DFT results

Compound, Symmetry, Method, Enthalpy of formation [eV atom⁻¹]
C8H20Cl3NPd, C2/m, r²SCAN+rVV10, -0.3
β-mercury tetraborate, -, r2SCAN meta-GGA, -2.2
IrZr2Si2, P4/mbm, r2SCAN meta-GGA, -1.1
SrBa2Ge2, Immm, r2SCAN meta-GGA, -0.6